When the product complex for MoF$_6$ + Si(NH$_2$)$_4$ → Mo(NH$_2$)F$_5$ + SiF(NH$_2$)$_3$ in the gas phase (singlet; second reactant: a molecular model of an amino group; surface modeled: silicon nitride) is calculated with r²SCAN-D4//ωB97X-D3(BJ) (remark: not checked against measurements), the enthalpy at 298 K relative to the separated reactants is -102.8 kJ/mol.
We ran PBE0-D3(BJ)//ωB97X-D3(BJ) on the reactant complex of the gas-phase reaction Hf(CH3)2Cp2 + SiF(OH)(OSiH3)2 → Hf(OSiF(OSiH3)2)(CH3)2Cp + CpH (singlet; second reactant: a molecular model of a silanol beside a fluoride; surface modeled: silica) (remark: not checked against measurements) and found that its enthalpy at 298 K relative to the separated reactants is -29.5 kJ/mol.
We ran PBE0-D3(BJ)//ωB97X-D3(BJ) on the product complex of the gas-phase oxygen transfer MoO2Br2 + CO → MoOBr2 + CO2 (spin multiplicity 1) (remark: not checked against measurements; spin-contaminated) and found that its enthalpy at 298 K relative to the separated reactants is 28.3 kJ/mol.
When the product-side complex on the gas-phase silylation pathway from RhCl(CO)$_2$ + Si$_2$H$_6$ to Rh(SiH$_3$)(CO)$_2$ + SiH$_3$Cl (spin multiplicity 1) is calculated with ωB97M-V//ωB97X-D3(BJ) (remark: not checked against measurements), the enthalpy at 298 K relative to the separated reactants is -145.0 kJ/mol.
When the reactant-side complex (gas-phase ligand exchange, AlH(CH3)2 + AlCl3 → AlH(CH3)Cl + Al(CH3)Cl2) (total electron spin 0) is calculated with PBE0-D3(BJ)//ωB97X-D3(BJ) (remark: not checked against measurements), the enthalpy at 298 K relative to the separated reactants is -155.1 kJ/mol.
When the NbF$_4$···CH$_3$F product complex formed by gas-phase abstraction from NbF$_5$ by CH$_3$ (multiplicity = 2) is calculated with PBE0-D3(BJ)//ωB97X-D3(BJ) (remark: not checked against measurements), the enthalpy at 298 K relative to the separated reactants is 15.3 kJ/mol.
When an intermediate in the gas-phase formation of ZrClF3 and AlCl2F from ZrF4 and AlCl3 via ligand exchange (singlet spin state, old bonds retained alongside the new) is calculated with ωB97M-V//ωB97X-D3(BJ) (remark: not checked against measurements), the enthalpy at 298 K relative to the separated reactants is -128.1 kJ/mol.
We ran r²SCAN-D4//ωB97X-D3(BJ) on the reactant complex of the gas-phase ligand exchange SiH3N(CH3)2 + BCl3 → SiH2ClN(CH3)2 + BHCl2 (singlet) (remark: not checked against measurements) and found that its enthalpy at 298 K relative to the separated reactants is -94.4 kJ/mol.
We ran ωB97M-V//ωB97X-D3(BJ) on the pre-reaction complex for the gas-phase abstraction reaction InCl$_3$ + CH$_3$ → InCl$_2$ + CH$_3$Cl (multiplicity = 2) (remark: not checked against measurements) and found that its enthalpy at 298 K relative to the separated reactants is -41.1 kJ/mol.
When the reactant complex of the gas-phase reaction RuCp2 + Si(OH)3(Si(OH)3) → Ru(Si(OH)3)Cp + Si(OH)3(cyclo[CHCHCHCHCH]) (singlet; second reactant: a molecular model of an oxygen vacancy, which is an Si-Si bond; surface modeled: silica) is calculated with ωB97M-V//ωB97X-D3(BJ) (remark: not checked against measurements), the enthalpy at 298 K relative to the separated reactants is -42.3 kJ/mol.
When the reactant complex of the gas-phase reaction HfCp2Cl2 + Si(OH)(CH3)(OSiH3)2 → Hf(OSi(CH3)(OSiH3)2)Cp2Cl + HCl (singlet; second reactant: a molecular model of a silanol beside a methyl; surface modeled: a low-k organosilicate) is calculated with PBE0-D3(BJ)//ωB97X-D3(BJ) (remark: not checked against measurements), the enthalpy at 298 K relative to the separated reactants is -44.2 kJ/mol.
When an intermediate of the gas-phase oxidative addition Ir(acac)(CO) + CH4 → IrH(acac)(CH3)(CO) (singlet, with both the old and the new bonds; acac: acetylacetonate) is calculated with r²SCAN-D4//ωB97X-D3(BJ) (remark: not checked against measurements), the enthalpy at 298 K relative to the separated reactants is -84.9 kJ/mol.